First-principles data

Within rev-vdW-DF2, an adlayer of CHC on Al/Sc-terminated Al3Sc(111) (1.16 nm² cell) (remark: the surface itself rearranges; lies above a mixture of thinner and denser layers in rev-vdW-DF2) is found to have a work function (5.2 per nm²) of 3.98 eV and a work function (8.6 per nm²) of 4.10 eV.
Within detailed balance with unit sticking on rev-vdW-DF2, H2O adsorbed on Co(0001) (remark: this method missed its lab check on binding energies) is found to have a log10 of the desorption rate constant in s⁻¹ (200 °C) of 10.8, a log10 of the desorption rate constant in s⁻¹ (300 °C) of 11.4 and a log10 of the desorption rate constant in s⁻¹ (400 °C) of 11.8.
Within DD-r2SCAN, O-site N in m-HfO₂ (O site surrounded by 3 Hf atoms averaging 2.08 Å away, m_tot(q = +5) = 0 μB, m_tot(q = +4) = 1 μB) (remark: it has rearranged away from the named sites; an unsure charge correction; such values missed their lab check) is found to have an emission width at 0 K (electron capture at charge +5) of 0.60 eV.
gaseous Mo(CO)4(NH3) (name: amminetetracarbonylmolybdenum) was studied in ωB97X-D3(BJ), where its Hirshfeld charge on the Mo atom equals 0.28 e, its least positive Hirshfeld charge on one carbonyl ligand equals -0.18 e, its most positive Hirshfeld charge on one carbonyl ligand equals -0.09 e and its Hirshfeld charge on the ammine ligand equals 0.24 e.